compound & case & method & remark & mean bond length of O bound to 2 cations (at the face with the higher vacuum level) [Å] & mean Bader charge of O bound to 2 cations (at the face with the higher vacuum level) [e] & mean bond length of O bound to 3 cations (at the face with the higher vacuum level) [Å] & mean Bader charge of O bound to 3 cations (at the face with the higher vacuum level) [e] & mean bond length of peroxide O bound to 1 cation (at the face with the higher vacuum level) [Å] & mean Bader charge of peroxide O bound to 1 cation (at the face with the higher vacuum level) [e] \\
\hline
a free-standing (011) film of 8 cation layers cut from monoclinic (P21/c) Hf0.5Zr0.5O2 & Hf and Zr in alternate planes, with 1 × (O added as a peroxide) on each face per 38 Å² cell & r2SCAN+rVV10 & not checked against measurements & 1.96 & -1.20 & 2.10 & -1.32 & 2.04 & -0.60 \\